PBE0-D3(BJ) on r2SCAN+rVV10 geometries predicts that the reaction Si-C + HCl → Si-Cl + H-C of one molecule with one Si-C bond in hydrogenated amorphous SiCN with 21 atomic percent hydrogen (simulated as Si46N32C26H28) (at one 1.92 Å bond picked as typical, with the attacked Si bonded to 1 H, 1 N and 2 C, and the leaving C to 4 Si at angles of 97°, 111° and 119° to the bond) (remark: the same calculation in r2SCAN+rVV10 missed its lab check on reaction energies; the glass is a bond-switching model; this glass's gap and easiest reactions may be those of defects; the molecule splits at another bond first) has an energy of the product minus that of the free molecule plus the empty glass of 0.07 eV. HSE predicts that rhodium replacing silicon in beta-silicon nitride (charge 0, spin 1/2, about Cs symmetry, nucleus: N with 2 Si at 1.73 Å and 1 Rh at 2.00 Å, 2.0 Å from the atom with the most spin) has a PAW-sphere p spin population of the atom of 0.034 electrons. r²SCAN predicts that a Ga atom (bonded to 4 O; 3.29 Å from the defect) at interstitial H (charge -1; as a hydroxyl; nearest metals Ga at 2.5 Å, Zn at 2.6 Å, Ga at 2.7 Å, Zn at 2.8 Å and Ga at 3.0 Å) in amorphous GaZnO_x (Ga/Zn = 5/1) (remark: not checked against measurements; a learned potential made the glass; metals trap two of the electrons; without the cell's charged background, about 0.2 eV higher per unit of positive charge; with the core hole its sign may differ) has an initial-state Ga 1s binding energy relative to the average for gallium in the defect-free film of 0.08 eV and an initial-state Ga 1s core-level binding energy shift relative to the same atom in the defect-free structure of -0.01 eV. r²SCAN predicts that fluorine replacing oxygen complexed with an interstitial hydrogen atom in low quartz (silica) (net spin 1 μB at charge +1 and 0 μB at charge 0) (remark: one charge is never the lowest (negative U); such energies were too low in their lab check) has an Eem^vert (e⁻ capture, initial q = +1) of 2.38 eV and a vertical photoionisation energy for hole release from charge state +1 of 4.23 eV. rev-vdW-DF2 with HSE06 band edges predicts that platinum replacing gallium in cubic ordered Ga0.75Al0.25P [P-43m, cubic] (an ordered alloy, with the pure elements as reservoirs) (remark: not checked against measurements) has a formation energy with the Fermi level at midgap of 1.93 eV and a favoured charge state with the Fermi energy at the middle of the band gap of -1 e. r²SCAN predicts that Ge at the Σ19 (116)[1-10] STGB in bcc Mo (substituting on the most compressed Mo site, one solute atom per 0.61 nm²) (remark: this method missed its lab check) has an energy change on moving the solute from a substitutional site in bulk Mo to the segregation site of -1.43 eV. rev-vdW-DF2 gives the reaction Ni(tmeda)Cl* → Ni(tmeda)* + Cl* on Al-terminated Ni2Al3(10-11) (tmeda: tetramethylethylenediamine) (remark: this method puts whole depositions too far uphill) an energy of reaction with all species adsorbed separately of 0.13 eV. r2SCAN on r2SCAN+rVV10 geometries gives an F atom (bonded to C; one of 6 alike) of intact adsorbed hexafluoroacetylacetone (enol) on amorphous Si2N2O with 1.7 NH2, 3.4 OH and 3.4 NH per nm² (coverage 0.85 per nm²) (remark: one small patch, and a learned potential made the glass; the surface is metastable, as it has a lower form; at best metastable, as a reacted form is lower) a Bader effective charge of fluorine in the ground state of -0.66 e, a F Bader charge (core-hole state, incl. hole charge) of 0.07 e, an extra electrons in the adsorbate's Bader volumes with the core hole relative to the ground state (overestimate of charge transfer) of 0.11 and an initial-state ΔBE(F 1s) range across like atoms (max − min) of 0.22 eV.